Simulation summary

monoclinic AmO₈I₂ [P2₁/c, #14]; r2SCAN+rVV10; average Am Bader charge 2.65 e; average I Bader charge 2.74 e; average O Bader charge -1.02 e
C12H8CdN2O3S2 [P-1]; r2SCAN+rVV10; average N Bader charge -1.34 e; average H Bader charge 0.10 e; average Cd Bader charge 1.28 e; average C Bader charge 0.17 e; average O Bader charge -1.39 e; average S Bader charge 1.36 e
orthorhombic InZn₂Ag₃ [Pmmn, #59]; r²SCAN; average Ag Bader charge -0.20 e; average Zn Bader charge 0.16 e; average In Bader charge 0.27 e
tetragonal Au₅CuSi [P4/mmm, #123]; r²SCAN; average Cu Bader charge 0.40 e; average Au Bader charge -0.28 e; average Si Bader charge 1.02 e
tetragonal CsBC₄N₄ [I4₁/a, #88]; r²SCAN; average Cs Bader charge 0.93 e; average B Bader charge 2.13 e; average C Bader charge 0.59 e; average N Bader charge -1.35 e
YAg2ScO4 [P-3m1]; r²SCAN; average Ag Bader charge 0.50 e; average Y Bader charge 2.19 e; average Sc Bader charge 2.12 e; average O Bader charge -1.33 e
Sr6CdSn(BO3)6 [R-3]; r²SCAN; average Sr Bader charge 1.66 e; average Cd Bader charge 1.37 e; average Sn Bader charge 2.61 e; average B Bader charge 2.40 e; average O Bader charge -1.57 e
Ba2Zn4SnSi3 [P4mm]; r²SCAN; average Ba Bader charge 1.23 e; average Zn Bader charge 0.06 e; average Sn Bader charge -0.57 e; average Si Bader charge -0.71 e
rhombohedral Ag₂PdMg₄ [R-3m, #166]; r²SCAN; average Mg Bader charge 1.50 e; average Pd Bader charge -1.88 e; average Ag Bader charge -2.07 e
Ca2Pt4InGa3 [P-4m2]; r²SCAN; average Ca Bader charge 1.47 e; average Pt Bader charge -1.21 e; average In Bader charge 0.59 e; average Ga Bader charge 0.44 e
tetragonal PtRh₂Co [P4/mmm, #123]; r²SCAN; average Co Bader charge 0.61 e; average Rh Bader charge -0.05 e; average Pt Bader charge -0.50 e
orthorhombic PtRb₂S₂ [Immm, #71]; r2SCAN+rVV10; average Rb Bader charge 0.79 e; average Pt Bader charge 0.07 e; average S Bader charge -0.82 e
triclinic Ni₂AgTeO₆ [P1, #1]; r2SCAN+U; average Ag Bader charge 1.04 e; average Ni Bader charge 1.36 e; average Te Bader charge 3.34 e; average O Bader charge -1.18 e
Sr3Cu2Fe2O5S2 [I4/mmm]; r²SCAN; average Sr Bader charge 1.58 e; average Cu Bader charge 0.43 e; average Fe Bader charge 1.73 e; average O Bader charge -1.34 e; average S Bader charge -1.18 e
trigonal Sn₆MgSr₂ [P-3m1, #164]; r²SCAN; average Sr Bader charge 1.38 e; average Mg Bader charge 1.46 e; average Sn Bader charge -0.70 e
monoclinic Ti₃Te₃S [P2₁/m, #11]; r²SCAN; average Ti Bader charge 1.43 e; average Te Bader charge -0.87 e; average S Bader charge -1.68 e
monoclinic NpLa₂NaO₆ [P2₁/c, #14]; r2SCAN+U; average Na Bader charge 0.88 e; average La Bader charge 2.14 e; average Np Bader charge 2.62 e; average O Bader charge -1.30 e
orthorhombic InCdYS₄ [Imma, #74]; r²SCAN; average Y Bader charge 2.06 e; average Cd Bader charge 1.00 e; average In Bader charge 1.47 e; average S Bader charge -1.13 e
rhombohedral Al₇Cu₂Y₂La [R-3m, #166]; r²SCAN; average La Bader charge 1.35 e; average Y Bader charge 1.41 e; average Cu Bader charge -1.49 e; average Al Bader charge -0.17 e
cubic FeMnNbSi [F-43m, #216]; r²SCAN; average Nb Bader charge 1.04 e; average Mn Bader charge -0.21 e; average Fe Bader charge -0.48 e; average Si Bader charge -0.35 e
tetragonal ZnPt₄Sr₂Sb₃ [P-4m2, #115]; r²SCAN; average Sr Bader charge 1.45 e; average Pt Bader charge -1.08 e; average Zn Bader charge 0.42 e; average Sb Bader charge 0.34 e
Li2NpPuF8 [I-4]; r2SCAN+U; average Li Bader charge 0.92 e; average Np Bader charge 2.38 e; average Pu Bader charge 2.35 e; average F Bader charge -0.82 e
monoclinic Sc₆Sb₃TeSe₂ [C2/m, #12]; r²SCAN; average Sc Bader charge 1.58 e; average Sb Bader charge -1.67 e; average Te Bader charge -1.40 e; average Se Bader charge -1.53 e
orthorhombic Ga₁₆Co₃ [Ccce, #68]; r²SCAN; average Co Bader charge -0.51 e; average Ga Bader charge 0.10 e
tetragonal AuRh₂Ba₅ [I4/mcm, #140]; r²SCAN; average Ba Bader charge 0.95 e; average Rh Bader charge -1.57 e; average Au Bader charge -1.60 e
MgPd14Cu [Amm2]; r²SCAN; average Mg Bader charge 1.62 e; average Pd Bader charge -0.12 e; average Cu Bader charge 0.13 e
RbNaSe3 [Cmc21]; r2SCAN+rVV10; average Rb Bader charge 0.80 e; average Na Bader charge 0.85 e; average Se Bader charge -0.55 e
Ag2FeScO4 [P-3m1]; r2SCAN+U; average Ag Bader charge 0.53 e; average Fe Bader charge 1.92 e; average Sc Bader charge 2.07 e; average O Bader charge -1.26 e
Fe15GaAl4 [P4/mmm]; r²SCAN; average Fe Bader charge -0.36 e; average Ga Bader charge -0.10 e; average Al Bader charge 1.39 e
triclinic C₁₁H₁₀N₂O₅S [P-1, #2]; r2SCAN+rVV10; average C Bader charge 0.38 e; average H Bader charge 0.09 e; average O Bader charge -1.27 e; average N Bader charge -1.31 e; average S Bader charge 3.85 e
triclinic Ru₃Sr₂O₁₀ [P-1, #2]; r²SCAN; average Sr Bader charge 1.69 e; average Ru Bader charge 2.15 e; average O Bader charge -0.98 e
tetragonal Bi₂Ni₂Ba [I4/mmm, #139]; r²SCAN; average Ba Bader charge 1.27 e; average Ni Bader charge -0.24 e; average Bi Bader charge -0.40 e